First-principles data

We ran PBE on Ge3Pb4Sn (R3m) and found that its ρ_calc is 6.885 g/cm^3, its average nearest-neighbor distance ⟨dNN⟩ is 2.783 Å, its lattice parameter a is 4.618 Å, its c lattice constant is 45.65 Å and its mean distance d_avg of the 4 nearest atoms from the Pb site is 2.862 Å.
When Hf2NbO6 (P-3m1) is calculated with MACE-MPA-0 (machine-learned potential) (remark: without LO-TO splitting), the highest phonon wavenumber at q = 0 (without LO–TO splitting) is 595 cm^-1.
We ran CHGNet 0.3.0 (machine-learned potential) on diberyllium carbide (Fm-3m) (uniaxial strain ∥ [110]: +3%) and found that its strain-induced change in total energy is 1.272 meV/atom and its uniaxial stress (+ tensile, − compressive) is 2.616 GPa.
When I2NbP2Sc (Pm) is calculated with PET-OMAD-S+D3(BJ) (machine-learned potential), the heat of formation is -0.76 eV/atom.